Crystal	Space group	Functional	Remark	ΔEf [eV/atom]
Ga5As3Sb2	#160	vdW-DF3-opt1	doubtful: it includes the strain energy of another functional's geometry	-0.2
HfTiFe10	#12	r²SCAN	doubtful	0.0
Bi2AsS2	#12	TM	-	-0.3
MnNi5P	#123	r²SCAN	-	-0.3
NaSr2TlCl6	#146	LDA	doubtful: it includes the strain energy of another functional's geometry	-2.2
Ta2NbSi	#40	GGA-PBEsol	-	-0.3
Rh4As4Se3S	#146	PET-OMAD-S+D3(BJ) (machine-learned potential)	-	-0.7
BaZn2AgGa	#107	r2SCAN+D3(BJ)	-	-0.3
GaO (gallium monoxide)	#216	HSE06	doubtful: it includes the strain energy of another functional's geometry	-0.9
Ba4ZnIn	#123	PET-MAD-S 1.6 (machine-learned potential)	-	-0.3
TiPt3S6Te2	#156	LDA	doubtful: it includes the strain energy of another functional's geometry	-0.3
Y5SbAs4	#71	SevenNet-l3i5 (machine-learned potential)	-	-1.5
D019 AlZr3	-	HSE06	-	-0.3
Al5PSb4	R3m	LDA	-	-0.2
Al2In3P4Sb	#160	SCAN+rVV10	-	-0.4
NaCaAlH6	F-43m	RPA@r2SCAN	-	-0.3
YZrSb	#129	optB88-vdW	-	-0.8
Ga5Al3N8	#160	r²SCAN	-	-1.0
Ag2Zn2In2TeSe5	#1	r²SCAN	-	-0.6
Mg2SiS4	#227	PET-OMat-S (machine-learned potential)	-	-1.0
Zr2MoCu	P4/mmm	r2SCAN+SOC	-	-0.1
Ag2InBSe4	#82	r2SCAN+D3(BJ)	-	-0.3
SrAg2GaSn	#44	r2SCAN+D3(BJ)	-	-0.4
MgGeAs2	I-42d	r2SCAN+rVV10	-	-0.3
InGaPoSe2	#9	optB88-vdW	doubtful: it includes the strain energy of another functional's geometry	-0.4
La2Rh2Sb	#71	r²SCAN	-	-1.0
Hf3Mn2In	Cmmm	optPBE-vdW	-	-0.1
WRuAg2	I-4m2	GGA-PBEsol	-	0.5
PdTl2Br6	#225	GGA-PBEsol	-	-0.7
LiSe8	#5	HSE06	-	-0.1
SnGe4Si7	#156	PET-OMat-S (machine-learned potential)	-	0.1
As2SSe2	C2/m	rVV10	-	-0.1